Computed values

compound, system, theory, remark, result
alpha-CaF2, Ta interstitial (Ta(i)), DD-RSH-CAM, this charge state isn't settled, "distance from the Ta atom to its nearest neighbour, F (charge -1) 2.16 Å"
tetragonal MgF2, Ta replacing Mg (TaMg), DD-RSH-CAM, -, "distance from the Ta atom to its nearest neighbour, F (charge +3) 1.90 Å; displacement of the Ta atom from the lattice site (charge +3) 0.51 Å; distance from the Ta atom to its nearest neighbour, F (charge +2) 1.92 Å; displacement of the Ta atom from the lattice site (charge +2) 0.00 Å; distance from the Ta atom to its nearest neighbour, F (charge +1) 2.04 Å; displacement of the Ta atom from the lattice site (charge +1) 0.00 Å"